First-principles data

GGA-PBE run on Cu₂O₃ in Pn-3m finished: density of states within about 0.2 eV of the Fermi level = 0.852 states/eV per atom
TPSS run on L12 PdAu₃ in Pm-3m, uniaxial [001] strain of +3% finished: density of states within about 0.2 eV of the Fermi level = 0.321 states/eV per atom
PBE+D3(BJ) run on ReSTe in P-6m2, under 2 GPa finished: density of states within about 0.2 eV of the Fermi level = 0.848 states/eV per atom
GGA-PBE run on TaWN2 in Pmm2, on the lattice of VWN2 finished: density of states within about 0.2 eV of the Fermi level = 0.339 states/eV per atom